Calculated properties

Interstitial C in YAG (Y3Al5O12) (Ia-3d) was studied in DD-RSH-CAM (remark: a lower state may be missing; the host's gap may be too wide; this method missed its lab check), where its ε(+4/+2) − Ev equals 4.16 eV, its Ec − ε(+4/+2) equals 3.93 eV, its ε(+2/+1) − Ev equals 4.74 eV, its Ec − ε(+2/+1) equals 3.35 eV, its ε(+1/0) − Ev equals 5.32 eV and its Ec − ε(+1/0) equals 2.77 eV.

aluminum interstitial in amorphous AlN (average of the lowest-energy sites of the cells) was studied in PBEsol on r2SCAN geometries (remark: not checked against measurements; a learned potential made the glass; charge or spin leaves the guest in some cells; an electronic state is unsure), where its ε(+1/0) − Ev equals 2.08 eV.

one excess Cu atom in methyl-terminated silicate glass (SiCOH) having 2 methyl groups per 3 Si atoms (average of the lowest-energy sites of the cells) was studied in PBEsol on r2SCAN geometries (remark: not checked against measurements; the glass is a bond-switching model), where its ε(+1/−1) − Ev equals 3.70 eV.

Within HSE06, a Zn interstitial (Znᵢ) in B-Nb₂O₅ (C2/c) (remark: a lower state may be missing; the host's gap is unsure; this method missed its lab check) is found to have an ε(+2/+1) − Ev of 3.81 eV and an Ec − ε(+2/+1) of 0.36 eV.